Calculated properties

According to the study of a defect in HSE06 (with r2SCAN+rVV10's lattice and size correction), chlorine incorporated on the sulfur sublattice (Cl(S)) in monoclinic K2MgP2S6 (P21/c, No. 14) has a dopant donor level below the CBM (HSE06) of 2.51 eV, a HSE06 defect acceptor level above the VBM of 1.71 eV and a min(ET − EV, EC − ET) for the deepest defect level in HSE06 of 1.71 eV.